Calculated properties

According to DFT-LDA, the (100) monoclinic CoGe surface (d_slab = 17.1 Å) (remark: doubtful: it includes the strain energy of another functional's geometry) has a surface energy σ of 2.2 J m-2.
According to DFT (PBEsol), the (112̄0) hexagonal ZnS surface (d_slab = 5.7 Å) has a surface energy σ of 0.5 J m-2.
According to DFT (PBE), the (001) CoCu surface [P2/m] (d_slab = 18.2 Å) (remark: doubtful: it includes the strain energy of another functional's geometry) has a surface energy σ of 1.6 J m-2.
At the DFT-LDA level, a (001)-oriented surface of low cristobalite (SiO₂) (d_slab = 8.9 Å) (remark: doubtful: it includes the strain energy of another functional's geometry) shows a surface energy σ of 2.2 J m-2. When SiO2 (amorphous) is measured, the mean surface energy is 0.259 J/m² (296 K, surface in air, HF solution calorimetry).